Relaxed structures from a DFT study of these cases:
- tricarbonyl(1,3-cyclohexadiene)ruthenium adsorbed on a full inhibitor layer of ethanol (bound by EtOH → C2H5O* + ½ H2; 6.7 per nm²) on bare TiN(100)
- the reaction Ru(chd)(CO)3 → C9H7O3Ru* + H* (by C-H scission, on the surface's metal atoms; Ru(chd)(CO)3 = tricarbonyl(1,3-cyclohexadiene)ruthenium) at a full inhibitor layer of ethanol (bound by EtOH → C2H5O* + ½ H2; 6.7 per nm²) on bare TiN(100)
- the reaction [C2H5O]* + Ru(chd)(CO)3 → [C2H5O]Ru(chd)(CO)2* + CO (Ru(chd)(CO)3 = tricarbonyl(1,3-cyclohexadiene)ruthenium) at a full inhibitor layer of ethanol (bound by EtOH → C2H5O* + ½ H2; 6.7 per nm²) on bare TiN(100)
- tricarbonyl(1,3-cyclohexadiene)ruthenium adsorbed on a full inhibitor layer of ethanol (bound by EtOH → C2H5O* + ½ H2; 6.7 per nm²), less one molecule per cell, on bare TiN(100)
- the reaction Ru(chd)(CO)3 → Ru(chd)(CO)2* + CO* (Ru(chd)(CO)3 = tricarbonyl(1,3-cyclohexadiene)ruthenium) at a full inhibitor layer of ethanol (bound by EtOH → C2H5O* + ½ H2; 6.7 per nm²), less one molecule per cell, on bare TiN(100)
- the reaction [C2H5O]* + Ru(chd)(CO)3 → [C2H5O]Ru(chd)(CO)2* + CO (Ru(chd)(CO)3 = tricarbonyl(1,3-cyclohexadiene)ruthenium) at a full inhibitor layer of ethanol (bound by EtOH → C2H5O* + ½ H2; 6.7 per nm²), less one molecule per cell, on bare TiN(100)

They can include metastable forms and reference structures, such as a clean host or a free molecule. Learned potentials proposed many of the starting structures, and made any amorphous part.

A slab (C31H63N80O14RuTi80), relaxed in r2SCAN+rVV10 with the first 80 atoms held:
269
Lattice="13.3585 0 0 0 13.3585 0 0 0 30" pbc="T T F"
N 0 0 6
N 6.679 0 6
Ti 4.676 0.668 6
Ti 11.355 0.668 6
N 2.672 1.336 6
N 9.351 1.336 6
Ti 0.668 2.004 6
Ti 7.347 2.004 6
N 5.343 2.672 6
N 12.023 2.672 6
Ti 3.34 3.34 6
Ti 10.019 3.34 6
N 1.336 4.008 6
N 8.015 4.008 6
Ti 6.011 4.676 6
Ti 12.691 4.676 6
N 4.008 5.343 6
N 10.687 5.343 6
Ti 2.004 6.011 6
Ti 8.683 6.011 6
N 0 6.679 6
N 6.679 6.679 6
Ti 4.676 7.347 6
Ti 11.355 7.347 6
N 2.672 8.015 6
N 9.351 8.015 6
Ti 0.668 8.683 6
Ti 7.347 8.683 6
N 5.343 9.351 6
N 12.023 9.351 6
Ti 3.34 10.019 6
Ti 10.019 10.019 6
N 1.336 10.687 6
N 8.015 10.687 6
Ti 6.011 11.355 6
Ti 12.691 11.355 6
N 4.008 12.023 6
N 10.687 12.023 6
Ti 2.004 12.691 6
Ti 8.683 12.691 6
Ti 0 0 8.112
Ti 6.679 0 8.112
N 4.676 0.668 8.112
N 11.355 0.668 8.112
Ti 2.672 1.336 8.112
Ti 9.351 1.336 8.112
N 0.668 2.004 8.112
N 7.347 2.004 8.112
Ti 5.343 2.672 8.112
Ti 12.023 2.672 8.112
N 3.34 3.34 8.112
N 10.019 3.34 8.112
Ti 1.336 4.008 8.112
Ti 8.015 4.008 8.112
N 6.011 4.676 8.112
N 12.691 4.676 8.112
Ti 4.008 5.343 8.112
Ti 10.687 5.343 8.112
N 2.004 6.011 8.112
N 8.683 6.011 8.112
Ti 0 6.679 8.112
Ti 6.679 6.679 8.112
N 4.676 7.347 8.112
N 11.355 7.347 8.112
Ti 2.672 8.015 8.112
Ti 9.351 8.015 8.112
N 0.668 8.683 8.112
N 7.347 8.683 8.112
Ti 5.343 9.351 8.112
Ti 12.023 9.351 8.112
N 3.34 10.019 8.112
N 10.019 10.019 8.112
Ti 1.336 10.687 8.112
Ti 8.015 10.687 8.112
N 6.011 11.355 8.112
N 12.691 11.355 8.112
Ti 4.008 12.023 8.112
Ti 10.687 12.023 8.112
N 2.004 12.691 8.112
N 8.683 12.691 8.112
Ti 4.671 0.629 10.219
Ti 0.657 1.975 10.249
Ti 7.361 2.006 10.236
N 5.345 2.669 10.244
Ti 3.336 3.332 10.22
Ti 10.021 3.353 10.243
N 1.329 4.013 10.235
Ti 12.651 4.642 10.211
Ti 6.017 4.707 10.223
Ti 2.047 6.041 10.205
Ti 8.671 5.968 10.231
N 0.003 6.667 10.231
Ti 4.667 7.318 10.22
Ti 11.346 7.357 10.209
N 9.346 8.008 10.232
Ti 0.669 8.686 10.208
Ti 7.352 8.683 10.228
N 5.347 9.351 10.242
N 12.022 9.351 10.244
Ti 3.345 10.015 10.221
Ti 10.021 10.035 10.229
N 1.338 10.697 10.233
Ti 6.028 11.384 10.218
Ti 12.679 11.356 10.244
N 10.686 12.038 10.246
Ti 2.017 12.72 10.231
Ti 8.667 12.675 10.237
N -0.001 13.348 10.206
N 6.681 0.008 10.263
Ti 11.369 0.694 10.269
N 2.672 1.34 10.259
N 9.354 1.333 10.254
N 12.02 2.67 10.274
N 8.011 3.999 10.269
N 4.011 5.335 10.263
N 10.68 5.346 10.271
N 6.681 6.684 10.267
N 2.676 8.023 10.256
N 8.017 10.683 10.261
N 4.011 12.013 10.261
Ti 5.337 2.673 12.207
Ti 1.336 3.992 12.203
Ti 0 6.691 12.194
Ti 9.358 8.037 12.212
Ti 5.348 9.349 12.208
Ti 1.333 10.676 12.208
Ti 13.353 0.032 12.3
N 4.668 0.671 12.309
N 11.344 0.681 12.338
Ti 9.364 1.344 12.293
N 0.676 2.037 12.314
N 7.331 2.012 12.305
N 3.337 3.335 12.301
N 10.025 3.35 12.326
N 6.003 4.665 12.308
N 12.701 4.691 12.325
N 1.988 6.007 12.309
N 8.666 6.016 12.305
N 4.669 7.362 12.303
N 11.371 7.361 12.266
N 0.671 8.677 12.285
N 7.349 8.687 12.308
N 3.34 10.003 12.316
N 10.027 10.001 12.321
N 6.023 11.336 12.299
N 12.702 11.327 12.314
Ti 10.705 11.979 12.288
N 2.017 12.679 12.296
N 8.683 12.689 12.319
Ti 2.69 1.325 12.547
Ti 3.987 5.345 12.539
Ti 10.692 5.358 12.525
Ti 6.686 6.679 12.549
Ti 12.04 9.335 12.537
Ti 12.026 2.699 12.642
Ti 7.992 4 12.63
Ti 2.665 8.02 12.555
Ti 8.006 10.688 12.581
Ti 3.995 12.01 12.567
Ti 6.687 13.349 12.564
O 10.642 5.727 14.34
O 6.598 0.081 14.368
O 2.639 1.421 14.371
O 12.061 2.753 14.436
O 7.939 3.972 14.424
O 3.979 5.234 14.361
O 6.616 6.845 14.377
O 2.502 7.949 14.377
O 12.193 9.315 14.375
O 8.057 10.619 14.39
O 3.957 11.855 14.36
C 0.004 0.046 14.453
O 9.3 1.416 14.536
H 10.438 7.767 14.464
O 10.859 11.936 14.488
H 8.988 6.807 14.878
H 6.06 8.74 14.938
H 13.185 11.029 14.871
H 4.847 0.943 14.98
H 0.935 2.31 15.045
H 2.367 3.333 15.05
C 10.081 6.849 14.967
H 0.646 7.359 15.038
H 0.769 9.546 15.027
H 4.535 3.4 15.086
H 1.939 6.139 15.131
H 4.813 7.487 15.101
H 3.732 9.948 15.07
H 6.323 1.926 15.18
C 2.009 2.309 15.249
C 5.884 7.686 15.229
C 13.128 9.98 15.182
C 5.906 0.911 15.265
C 4.639 4.471 15.33
H 5.706 4.712 15.29
C 1.717 7.204 15.268
H 8.247 8.836 15.356
H 9.651 9.893 15.444
C 4.028 10.948 15.42
H 12.485 5.152 15.504
C 8.553 9.884 15.465
O 13.327 0.044 15.592
C 9.345 0.878 15.568
C 10.528 12.279 15.554
C 8.266 4.419 15.709
C 11.96 3.094 15.785
H 9.355 4.48 15.772
H 7.869 5.432 15.826
H 5.074 10.89 15.756
H 10.902 3.277 16.016
H 0.489 4.144 16.032
C 12.779 4.322 16.144
H 2.087 11.435 16.211
H 12.275 2.226 16.384
C 10.491 6.964 16.424
H 11.575 7.039 16.506
C 12.731 9.906 16.642
C 3.123 11.385 16.555
C 6.034 0.412 16.691
C 2.274 1.919 16.691
H 8.119 2.523 16.748
H 3 4.529 16.742
C 4.07 4.738 16.712
C 6.291 7.493 16.681
C 1.999 7.622 16.699
H 6.646 3.487 16.823
C 7.734 3.538 16.821
H 7.343 7.735 16.84
H 11.713 10.28 16.765
H 6.951 10.37 16.842
C 8.038 10.438 16.778
H 5.622 12.766 16.78
H 1.928 0.901 16.868
H 3.342 1.96 16.91
H 3.06 7.501 16.919
H 10.055 7.863 16.866
H 1.739 8.668 16.86
H 8.291 11.516 16.854
H 3.405 12.376 16.913
H 7.083 0.38 16.998
H 4.212 5.78 16.988
H 10.158 6.098 17
H 6.139 6.458 16.987
H 12.763 8.879 17.007
Ru 9.804 13.15 17.015
H 12.588 4.6 17.185
H 5.689 8.135 17.33
H 0.043 10.514 17.255
H 5.493 1.072 17.376
H 1.754 2.589 17.38
H 1.427 7.006 17.4
H 3.181 10.678 17.387
H 4.56 4.114 17.463
H 8.484 9.919 17.63
H 8.055 3.959 17.779
H 12.327 0.293 18.187
H 10.664 2.199 18.304
C 11.311 0.119 18.522
C 10.374 1.199 18.605
H 11.446 11.346 18.632
H 8.296 1.657 18.748
C 10.788 12.191 18.797
C 9.035 0.874 18.873
H 7.718 12.613 19.297
C 8.617 13.066 19.73
H 9.32 11.012 19.827
C 9.735 12.021 19.869
H 8.31 0.076 20.718
H 10.213 12.114 20.853

A slab (C22H55N80O11Ti80), relaxed in r2SCAN+rVV10 with the first 80 atoms held:
248
Lattice="13.3585 0 0 0 13.3585 0 0 0 25" pbc="T T F"
N 0 0 6
N 6.679 0 6
Ti 4.676 0.668 6
Ti 11.355 0.668 6
N 2.672 1.336 6
N 9.351 1.336 6
Ti 0.668 2.004 6
Ti 7.347 2.004 6
N 5.343 2.672 6
N 12.023 2.672 6
Ti 3.34 3.34 6
Ti 10.019 3.34 6
N 1.336 4.008 6
N 8.015 4.008 6
Ti 6.011 4.676 6
Ti 12.691 4.676 6
N 4.008 5.343 6
N 10.687 5.343 6
Ti 2.004 6.011 6
Ti 8.683 6.011 6
N 0 6.679 6
N 6.679 6.679 6
Ti 4.676 7.347 6
Ti 11.355 7.347 6
N 2.672 8.015 6
N 9.351 8.015 6
Ti 0.668 8.683 6
Ti 7.347 8.683 6
N 5.343 9.351 6
N 12.023 9.351 6
Ti 3.34 10.019 6
Ti 10.019 10.019 6
N 1.336 10.687 6
N 8.015 10.687 6
Ti 6.011 11.355 6
Ti 12.691 11.355 6
N 4.008 12.023 6
N 10.687 12.023 6
Ti 2.004 12.691 6
Ti 8.683 12.691 6
Ti 0 0 8.112
Ti 6.679 0 8.112
N 4.676 0.668 8.112
N 11.355 0.668 8.112
Ti 2.672 1.336 8.112
Ti 9.351 1.336 8.112
N 0.668 2.004 8.112
N 7.347 2.004 8.112
Ti 5.343 2.672 8.112
Ti 12.023 2.672 8.112
N 3.34 3.34 8.112
N 10.019 3.34 8.112
Ti 1.336 4.008 8.112
Ti 8.015 4.008 8.112
N 6.011 4.676 8.112
N 12.691 4.676 8.112
Ti 4.008 5.343 8.112
Ti 10.687 5.343 8.112
N 2.004 6.011 8.112
N 8.683 6.011 8.112
Ti 0 6.679 8.112
Ti 6.679 6.679 8.112
N 4.676 7.347 8.112
N 11.355 7.347 8.112
Ti 2.672 8.015 8.112
Ti 9.351 8.015 8.112
N 0.668 8.683 8.112
N 7.347 8.683 8.112
Ti 5.343 9.351 8.112
Ti 12.023 9.351 8.112
N 3.34 10.019 8.112
N 10.019 10.019 8.112
Ti 1.336 10.687 8.112
Ti 8.015 10.687 8.112
N 6.011 11.355 8.112
N 12.691 11.355 8.112
Ti 4.008 12.023 8.112
Ti 10.687 12.023 8.112
N 2.004 12.691 8.112
N 8.683 12.691 8.112
Ti 4.673 0.637 10.222
Ti 11.36 0.714 10.218
N 9.349 1.334 10.242
Ti 0.676 2.002 10.22
Ti 7.351 2.012 10.228
N 5.346 2.671 10.245
Ti 3.343 3.333 10.222
Ti 10.02 3.369 10.228
N 1.333 4.02 10.236
Ti 12.65 4.645 10.212
Ti 6.02 4.709 10.227
Ti 2.045 6.039 10.212
Ti 8.677 5.97 10.237
N 0.003 6.668 10.236
Ti 4.671 7.318 10.224
Ti 11.351 7.361 10.221
N 9.345 8.004 10.238
Ti 0.669 8.683 10.215
Ti 7.349 8.681 10.233
N 5.345 9.35 10.247
Ti 3.34 10.009 10.223
Ti 10.013 10.02 10.224
N 1.341 10.697 10.229
Ti 12.681 11.317 10.212
Ti 6.018 11.383 10.225
N 10.682 12.035 10.234
Ti 2.042 12.719 10.207
Ti 8.641 12.661 10.207
N 0.002 13.35 10.232
N 6.675 0.007 10.265
N 2.677 1.341 10.257
N 12.021 2.673 10.263
N 8.012 4.001 10.267
N 4.012 5.337 10.265
N 10.684 5.352 10.272
N 6.684 6.682 10.269
N 2.676 8.02 10.258
N 12.02 9.348 10.255
N 8.01 10.679 10.261
N 4.012 12.014 10.267
Ti 13.354 0.013 12.202
Ti 9.353 1.332 12.215
Ti 5.339 2.673 12.213
Ti 1.335 3.996 12.204
Ti 13.354 6.695 12.205
Ti 9.362 8.033 12.216
Ti 5.346 9.345 12.216
Ti 1.332 10.681 12.205
Ti 10.688 12.008 12.205
N 11.348 0.648 12.339
N 4.664 0.679 12.322
N 0.667 2.005 12.31
N 7.347 2.004 12.303
N 3.336 3.338 12.3
N 10.023 3.33 12.318
N 6.011 4.661 12.312
N 12.71 4.676 12.326
N 1.988 6.01 12.313
N 8.682 6.01 12.321
N 4.672 7.36 12.317
N 11.37 7.37 12.299
N 0.663 8.687 12.298
N 7.35 8.683 12.314
N 3.335 10.004 12.308
N 10.026 10.02 12.322
N 6.018 11.337 12.312
N 12.695 11.372 12.327
N 1.985 12.687 12.307
N 8.694 12.697 12.318
Ti 3.987 5.35 12.549
Ti 3.988 12.022 12.549
Ti 2.674 1.336 12.575
Ti 12.029 2.671 12.565
Ti 8.011 3.983 12.635
Ti 10.706 5.347 12.552
Ti 6.698 6.666 12.571
Ti 2.664 8.024 12.565
Ti 12.037 9.366 12.558
Ti 8.008 10.687 12.587
Ti 6.69 13.356 12.578
O 6.642 0.092 14.373
O 2.566 1.405 14.377
O 11.939 2.567 14.38
O 7.991 3.906 14.425
O 3.975 5.203 14.366
O 10.744 5.629 14.363
O 6.66 6.793 14.391
O 2.5 7.971 14.383
O 12.181 9.491 14.392
O 8.103 10.608 14.39
O 3.964 11.846 14.355
H 10.684 7.659 14.644
H 4.187 9.872 14.847
H 4.294 3.255 14.917
H 13.016 11.281 14.944
H 10.032 2.22 15.04
H 0.608 7.505 15.029
H 6.24 8.702 14.999
H 1.805 6.182 15.083
C 10.306 6.736 15.108
H 9.207 6.768 15.087
H 0.727 9.869 15.056
H 4.864 0.644 15.213
H 11.164 0.865 15.214
H 0.687 1.545 15.178
H 5.634 4.389 15.224
H 4.916 7.524 15.167
H 9.883 9.973 15.179
C 13.049 10.214 15.221
H 6.174 1.847 15.292
C 11.074 1.961 15.296
C 4.542 4.277 15.254
C 1.663 7.258 15.255
C 6 7.662 15.276
H 8.525 8.855 15.347
C 4.412 10.871 15.255
C 5.941 0.776 15.379
C 1.716 1.861 15.391
H 1.702 2.964 15.384
C 8.806 9.918 15.388
H 5.504 10.962 15.357
C 8.373 4.293 15.719
H 9.462 4.371 15.732
H 7.96 5.289 15.908
H 11.9 6.632 16.548
C 10.809 6.693 16.538
H 2.64 10.916 16.469
H 8.279 2.318 16.577
C 3.72 11.015 16.596
C 2.172 1.342 16.74
C 11.391 2.41 16.71
H 2.935 4.352 16.699
C 4.018 4.479 16.663
C 6.423 7.417 16.713
C 1.975 7.601 16.698
C 12.672 10.053 16.681
H 2.127 0.252 16.755
C 6.335 0.266 16.75
C 7.91 3.323 16.783
H 11.313 3.496 16.783
H 7.494 7.591 16.846
C 8.494 10.484 16.758
H 8.77 11.539 16.804
H 6.093 12.567 16.848
H 7.406 0.382 16.918
H 3.201 1.645 16.939
H 6.823 3.282 16.855
H 3.021 7.377 16.914
H 1.806 8.661 16.893
H 11.661 10.428 16.855
H 12.408 2.121 16.98
H 4.253 5.483 17.019
H 6.207 6.39 17.01
H 12.706 9.004 16.975
H 7.428 10.401 16.976
H 3.926 11.991 17.038
H 10.41 5.835 17.081
H 10.512 7.604 17.064
H 4.471 3.758 17.348
H 4.058 10.238 17.286
H 0.003 10.614 17.317
H 10.701 1.955 17.423
H 1.348 7.016 17.376
H 5.883 8.09 17.384
H 5.802 0.818 17.529
H 1.537 1.734 17.538
H 9.047 9.942 17.529
H 8.303 3.64 17.753

A slab (C31H63N80O14RuTi80), relaxed in r2SCAN+rVV10 with the first 80 atoms held:
269
Lattice="13.3585 0 0 0 13.3585 0 0 0 30" pbc="T T F"
N 0 0 6
N 6.679 0 6
Ti 4.676 0.668 6
Ti 11.355 0.668 6
N 2.672 1.336 6
N 9.351 1.336 6
Ti 0.668 2.004 6
Ti 7.347 2.004 6
N 5.343 2.672 6
N 12.023 2.672 6
Ti 3.34 3.34 6
Ti 10.019 3.34 6
N 1.336 4.008 6
N 8.015 4.008 6
Ti 6.011 4.676 6
Ti 12.691 4.676 6
N 4.008 5.343 6
N 10.687 5.343 6
Ti 2.004 6.011 6
Ti 8.683 6.011 6
N 0 6.679 6
N 6.679 6.679 6
Ti 4.676 7.347 6
Ti 11.355 7.347 6
N 2.672 8.015 6
N 9.351 8.015 6
Ti 0.668 8.683 6
Ti 7.347 8.683 6
N 5.343 9.351 6
N 12.023 9.351 6
Ti 3.34 10.019 6
Ti 10.019 10.019 6
N 1.336 10.687 6
N 8.015 10.687 6
Ti 6.011 11.355 6
Ti 12.691 11.355 6
N 4.008 12.023 6
N 10.687 12.023 6
Ti 2.004 12.691 6
Ti 8.683 12.691 6
Ti 0 0 8.112
Ti 6.679 0 8.112
N 4.676 0.668 8.112
N 11.355 0.668 8.112
Ti 2.672 1.336 8.112
Ti 9.351 1.336 8.112
N 0.668 2.004 8.112
N 7.347 2.004 8.112
Ti 5.343 2.672 8.112
Ti 12.023 2.672 8.112
N 3.34 3.34 8.112
N 10.019 3.34 8.112
Ti 1.336 4.008 8.112
Ti 8.015 4.008 8.112
N 6.011 4.676 8.112
N 12.691 4.676 8.112
Ti 4.008 5.343 8.112
Ti 10.687 5.343 8.112
N 2.004 6.011 8.112
N 8.683 6.011 8.112
Ti 0 6.679 8.112
Ti 6.679 6.679 8.112
N 4.676 7.347 8.112
N 11.355 7.347 8.112
Ti 2.672 8.015 8.112
Ti 9.351 8.015 8.112
N 0.668 8.683 8.112
N 7.347 8.683 8.112
Ti 5.343 9.351 8.112
Ti 12.023 9.351 8.112
N 3.34 10.019 8.112
N 10.019 10.019 8.112
Ti 1.336 10.687 8.112
Ti 8.015 10.687 8.112
N 6.011 11.355 8.112
N 12.691 11.355 8.112
Ti 4.008 12.023 8.112
Ti 10.687 12.023 8.112
N 2.004 12.691 8.112
N 8.683 12.691 8.112
Ti 4.676 0.64 10.223
Ti 11.361 0.709 10.216
N 9.349 1.333 10.243
Ti 0.669 2.005 10.222
Ti 7.349 2.007 10.228
N 5.345 2.674 10.245
Ti 3.338 3.33 10.225
Ti 10.023 3.367 10.224
N 1.332 4.02 10.238
Ti 12.651 4.64 10.217
Ti 6.019 4.711 10.223
Ti 2.041 6.039 10.218
Ti 8.677 5.978 10.227
N 0.003 6.668 10.235
Ti 4.67 7.321 10.222
Ti 11.353 7.359 10.221
N 9.346 8.006 10.237
Ti 0.669 8.685 10.218
Ti 7.348 8.685 10.229
N 5.345 9.353 10.246
Ti 3.339 10.01 10.224
Ti 10.016 10.021 10.224
N 1.341 10.699 10.232
Ti 12.681 11.316 10.217
Ti 6.019 11.386 10.225
N 10.683 12.034 10.237
Ti 2.041 12.723 10.213
Ti 8.643 12.66 10.208
N 0.002 13.348 10.236
N 6.677 0.007 10.264
N 2.676 1.342 10.258
N 12.019 2.669 10.263
N 8.013 4.002 10.264
N 4.01 5.337 10.266
N 10.684 5.351 10.265
N 6.683 6.685 10.263
N 2.675 8.021 10.257
N 12.02 9.346 10.256
N 8.012 10.68 10.26
N 4.011 12.017 10.267
Ti 13.35 0.015 12.209
Ti 9.357 1.331 12.214
Ti 5.339 2.671 12.216
Ti 1.328 3.992 12.217
Ti 13.355 6.701 12.203
Ti 9.36 8.027 12.213
Ti 5.346 9.349 12.215
Ti 1.329 10.68 12.21
Ti 10.692 12.006 12.211
N 4.671 0.683 12.318
N 11.347 0.651 12.346
N 0.661 2.002 12.297
N 7.348 2 12.299
N 3.33 3.33 12.306
N 10.025 3.323 12.31
N 6.019 4.665 12.302
N 12.699 4.676 12.31
N 1.987 6.015 12.325
N 8.684 6.019 12.308
N 4.674 7.362 12.311
N 11.362 7.36 12.309
N 0.664 8.686 12.304
N 7.35 8.687 12.31
N 3.336 10.011 12.309
N 10.029 10.017 12.322
N 6.02 11.342 12.313
N 12.695 11.369 12.344
N 1.987 12.692 12.319
N 8.695 12.695 12.32
Ti 10.709 5.337 12.545
Ti 3.989 5.355 12.528
Ti 3.994 12.032 12.54
Ti 6.698 0.002 12.581
Ti 2.665 1.342 12.568
Ti 12.02 2.658 12.601
Ti 8.01 3.999 12.577
Ti 6.697 6.675 12.568
Ti 2.67 8.029 12.57
Ti 12.028 9.355 12.568
Ti 8.01 10.687 12.584
O 4.026 5.167 14.348
O 6.676 0.118 14.384
O 2.524 1.313 14.387
O 12.086 2.638 14.406
O 8.038 3.893 14.366
O 10.728 5.504 14.365
O 6.657 6.799 14.378
O 2.572 7.995 14.39
O 12.159 9.399 14.394
O 8.101 10.59 14.388
O 3.994 11.873 14.355
H 4.455 3.19 14.666
H 0.189 4.862 14.764
H 4.315 9.905 14.816
H 1.267 3.43 14.931
H 10.501 7.48 14.851
H 6.262 8.691 15.044
H 0.746 9.684 15.002
H 0.702 0.755 15.15
C 4.652 4.18 15.121
H 5.734 4.357 15.108
H 2.103 6.142 15.093
H 4.904 7.545 15.116
H 4.917 0.744 15.209
H 6.238 1.933 15.21
H 9.095 6.428 15.179
C 10.192 6.486 15.217
H 0.796 7.345 15.184
H 8.492 8.755 15.206
C 4.514 10.908 15.229
H 1.974 12.863 15.153
C 1.78 0.572 15.317
C 1.883 7.189 15.313
C 5.985 7.649 15.273
H 9.827 9.913 15.255
C 13.074 9.94 15.307
H 5.603 11.045 15.296
H 12.993 11.04 15.293
C 5.997 0.869 15.358
C 0.455 4.009 15.391
C 8.737 9.817 15.369
H 8.548 2.25 15.466
C 8.643 3.347 15.503
H 9.711 3.588 15.469
C 12.586 3.149 15.606
H 10.918 0.686 15.703
H 11.805 3.757 16.078
H 9.395 13.353 16.224
H 12.813 2.311 16.281
H 0.824 4.398 16.343
H 3.042 3.968 16.534
C 4.115 4.154 16.538
H 2.785 10.845 16.511
C 10.38 0.305 16.583
C 10.694 6.315 16.638
C 3.864 11.003 16.595
H 11.037 11.556 16.556
C 2.163 0.959 16.733
H 7.972 4.99 16.705
H 11.787 6.325 16.657
C 6.347 7.329 16.709
C 2.3 7.514 16.732
H 12.92 8.322 16.722
C 12.79 9.403 16.695
C 6.402 0.443 16.754
C 7.994 3.902 16.758
C 8.298 10.249 16.752
H 7.457 0.653 16.936
H 3.245 0.886 16.853
H 6.967 3.546 16.86
H 3.365 7.314 16.861
H 7.42 7.445 16.88
H 7.224 10.101 16.883
H 8.516 11.307 16.901
H 6.244 12.732 16.894
H 1.862 1.983 16.961
H 4.299 5.103 17.044
H 6.073 6.302 16.95
H 2.116 8.563 16.968
H 11.759 9.617 16.976
H 4.037 11.982 17.043
H 4.595 3.357 17.111
H 10.351 5.371 17.066
C 11.125 12.468 17.137
H 10.54 2.376 17.229
H 10.335 7.129 17.272
H 4.269 10.239 17.264
H 1.745 6.897 17.444
H 5.819 7.998 17.393
H 0.096 9.842 17.442
H 1.693 0.29 17.455
H 5.818 0.98 17.506
H 8.821 9.676 17.522
C 10.264 1.403 17.646
H 8.546 3.609 17.651
H 13.248 12.056 17.666
C 12.386 12.702 17.778
H 9.231 1.499 17.986
C 12.395 0.437 18.677
C 11.141 1.105 18.841
H 13.261 0.655 19.29
Ru 10.917 12.313 19.36
C 9.014 12.385 19.449
C 11.095 10.413 19.503
O 7.872 12.478 19.475
O 11.158 9.273 19.611
H 11.084 1.827 19.65
C 11.281 12.547 21.224
O 11.501 12.727 22.333
